{"formula": "KMgSb", "sg": "P4/nmm", "case": "at 300 K", "xc": "r2SCAN+rVV10", "median free path (heat carriers) [nm]": 32, "median speed (heat carriers) [km/s]": 2.0, "median lifetime (heat carriers) [ps]": 16}
{"formula": "zircon-type VYO4", "xc": "r2SCAN", "band edge's slope at 300 K (valence edge at a fixed lattice) [meV/K]": 0.43, "band edge's zero point shift (valence edge at a fixed lattice) [meV]": 300, "band edge's shift at 300 K (valence edge at a fixed lattice) [meV]": 375}
{"formula": "Cu2Rb3Cl7", "sg": "Ccce, #68", "xc": "r2SCAN+rVV10", "remark": "without LO-TO splitting", "highest zone-center phonon frequency [cm⁻¹]": 316}
{"formula": "AcOCl", "sg": "P4/nmm, #129", "case": "at 300 K", "xc": "r2SCAN", "median free path (heat carriers) [nm]": 15, "median speed (heat carriers) [km/s]": 2.0, "median lifetime (heat carriers) [ps]": 9.8}